At the LDA level, a (100)-oriented Ge2 Si1 Sn1 surface in C2/m (H-terminated 13.7 Å slab) shows an IP of 4.39 eV.

At the GGA-PBE level, double perovskite Ba2ZnMoO6 shows an E_form of -2.33 eV/atom.

According to HSE06, a (010)-oriented Al1 In1 O3 surface in Cc (9.1-Å-thick slab) (remark: doubtful: the cells may differ in a second way, such as a distortion that only some of them made, so their differences needn't come from the stated change) has an IP of 7.80 eV.

According to GGA-PBEsol, a (010)-oriented B1 S3 Tl1 surface in P21/c (17.6-Å-thick slab) has an IP of 4.75 eV.

At the GGA-PBE level, neutral H_i in As1 Bi2 O8 V1 in C2 (vs. pure elements, 24 atoms/cell) shows a defect formation energy of 0.56 eV.

According to LDA, a neutral N vacancy (site 1 of 4) in Ga3AlN4 in Pm (32-atom cell) (remark: doubtful) has a total spin moment per cell of 0.397 Bohr magnetons and a maximum local spin moment of 0.051 Bohr magnetons.

According to MACE-MPA-0 (machine-learned potential), Cd_Zn in Mg1 Se2 Zn1 in P3m1 (1 out of 9) has a substitution energy E_sub of 0.12 eV.

According to GGA-PBE, Mg_Cu in Ca1 Cu1 P1 in P63/mmc (1 out of 8) (remark: doubtful) has a density of states within about 0.4 eV of the Fermi energy of 0.225 states/eV per atom.

At the GGA-PBEsol level, a (11-20)-oriented Al1 N2 Sc1 surface in P3m1 (5.0-Å-thick slab) shows an electron affinity χ of 2.59 eV.

At the MACE-MPA-0 (machine-learned potential) level, the (010) surface of TaW in Cmmm (11.6 Å film) shows a specific surface energy of 2.79 J m⁻².

According to SevenNet-l3i5 (machine-learned potential), hexagonal InGaO3 has an E_form of -1.72 eV/atom.

According to PW91, the (10-11) surface of T2-MgAl2C2 in P-3m1 (7.9 Å film) (remark: doubtful: it includes the strain energy of another functional's geometry) has a specific surface energy of 1.47 J m⁻².

According to r²SCAN+rVV10, Hf1 Mo1 Se3 Te1 in P3m1 has a density of states within about 0.4 eV of the Fermi energy of 0.317 states/eV per atom.

According to GGA-PBEsol, P substituting for S in a sheet of MoS2 (1 in 24) has a substitution energy E_sub of 2.09 eV.

At the r²SCAN level, N_O in a sheet of O1 Tl2 (x_N = 25%) shows an IP of 4.48 eV.

At the r²SCAN+D3(BJ) level, As substituting for Se (site 4 of 4) in TaWSe4 in P-3m1 (1 in 24) shows a substitution energy E_sub of 1.76 eV.